orthorhombic LaSrAsO (space group Pmc21) / hybrid DFT (HSE06) / calculated band-gap energy: 0.87 eV
Sr6N2Te3 (space group R-3c) / r2SCAN+rVV10 / distance to the convex hull: 0.0 meV per atom / crystal binding energy relative to isolated atoms: 4.14 eV/atom / crystal density: 4.87 g/cm^3 / formation energy E_f calculated with spin–orbit coupling (SOC): -1.516 eV/atom
tetragonal Zn4ScSr3 (space group P4/mmm) / DFT (r2SCAN) / Sr-4d N(EF) per eV per Sr atom: 0.68 / Sc-3d N(EF) per eV per Sc atom: 1.04 / Zn-3d N(EF) per eV per Zn atom: 0.007
monoclinic NbOI2Cl (space group C2) / r2SCAN+rVV10 / EFG Vzz (Nb): -23.7 ×10²¹ V/m² / (Vxx − Vyy)/Vzz at the Nb site: 0.12 / size of the Nb NMR quadrupolar coupling CQ: 183 MHz / highest Nb NQR frequency: 30.5 MHz / EFG Vzz (O): -1.83 ×10²¹ V/m² / (Vxx − Vyy)/Vzz at the O site: 0.18
monoclinic Zn2Au4Pu3 (space group C2/m) / DFT (r2SCAN) / heat of formation: -0.61 eV/atom
cubic GaInFr2Cl6 (space group Fm-3m) / DFT (r2SCAN) / non-SOC r2SCAN band gap: 1.94 eV
tetragonal ZnPtLaGe2 (space group I-4m2) / DFT (r2SCAN) / average Bader charge of La: 1.53 e / average Bader charge of Pt: -1.10 e / average Bader charge of Zn: 0.30 e / average Bader charge of Ge: -0.37 e
monoclinic FeLaBa2O5 (space group P21/c) / hybrid DFT (HSE06) / calculated band-gap energy: 4.40 eV
hexagonal TaSrGe3 (space group P63/mmc) / DFT (r2SCAN) / G: 63.6 GPa / Young's modulus of elasticity: 156 GPa / Poisson's ratio σ: 0.22 / crystal density: 7.67 g/cm^3 / inverse volume compressibility: 94.0 GPa / universal elastic anisotropy (AU): 0.01
tetragonal CuIr2Rh9 (space group P4/mmm) / DFT (r2SCAN) / bulk modulus B0: 283 GPa
triclinic Rb2In2Te6O16 (space group P-1) / r2SCAN shifted to the HSE06 gap / n(589 nm) at 35° from the b axis: 1.87 / index of refraction at 31° to the a-axis for a wavelength of 589 nm: 1.98 / refractive index at 34° from [001] at a wavelength of 589 nm: 2.02
monoclinic AcIO5 (space group C2/c) / DFT (r2SCAN) / electron effective mass: 0.57 m_e